Computed values

Mo2N4TaW (Pmm2) by HSE06 → theoretical energy gap 0.00 eV
In2Si2TeS5 (Cm) by BEEF-vdW → theoretical energy gap 1.15 eV
AlCoTi (I4mm), uniaxially strained by -1.5% along [001], zero transverse strain by WC → theoretical energy gap 0.00 eV
AsCuSr (P-6m2) by HSE06 → theoretical energy gap 0.00 eV
Ga2LaSc (P4/mmm), +1% strain applied along the [001] axis by HSE06 → theoretical energy gap 0.00 eV
Co2HfZnZr (Imm2), uniaxially strained by +2.25% along [010], zero transverse strain by HSE06 → theoretical energy gap 0.00 eV
Al2Ga2In3P7 (I-4m2), cell parameters taken from In3Ga2Al2As7 by HSE06 → theoretical energy gap 1.47 eV
Au2MgYZn2 (P-3m1) by LDA → theoretical energy gap 0.00 eV
Pt2ScZn (Fmmm) by HISS → theoretical energy gap 0.00 eV
Hf2Se4Te2Ti (C2/m) by vdW-DF3-opt2 → theoretical energy gap 0.00 eV
CaMo2O4 (Cmcm) by r²SCAN → theoretical energy gap 0.00 eV
ilmenite-type lithium metaniobate by HSE06 → theoretical energy gap 5.48 eV [measured: LiNbO3 (R3c): band gap = 4.19 eV (ultraviolet reflectivity)]
GaTe (R-3m), +1.5% uniaxial strain along [11-20], other dimensions held by TM → theoretical energy gap 0.23 eV [measured: unstrained GaTe (layered, C2/m): band gap = 1.8 eV (0 K)]
Cs3Bi2Br9 (P-3m1) by DD-r2SCANH → theoretical energy gap 4.36 eV [measured: band gap = 2.5 eV]
CrIrTe (Cmcm), shear strain of +2.4% between the [010] and [001] directions by HSE06+D3(BJ) → theoretical energy gap 0.00 eV
alpha-PbO2-type germanium(IV) oxide (Pbcn), +1.5% biaxial strain in (001), no Poisson relaxation by WC → theoretical energy gap 1.65 eV [measured: unstrained GeO2 (amorphous): optical gap = 5.6 eV (absorption edge, fused glass)]
CGe2Sn (Pmm2) by r²SCAN → theoretical energy gap 0.00 eV
dipotassium ditelluride (KTe) (Pbam), cell parameters taken from RbTe by HSE06 → theoretical energy gap 1.46 eV
CsIn4Br5 (I4/m), on the lattice of CsIn4I5 by HSE06 → theoretical energy gap 3.05 eV
C3Ge2 (C2/m), cell parameters taken from Si2C3 by GW (G₀W₀@r2SCAN) → theoretical energy gap 1.13 eV
AgInSiTe4 (I-4) by mBEEF → theoretical energy gap 1.57 eV
Mg2HgCd2S5 (I-4m2), at 1.5 GPa by HSEsol → theoretical energy gap 2.07 eV
BMg2Pt4Zn2 (I4/mmm) by HSE06 → theoretical energy gap 0.00 eV
magnesium pyrovanadate (Mg2V2O7) (C2/m) by PBEsol0 → theoretical energy gap 4.72 eV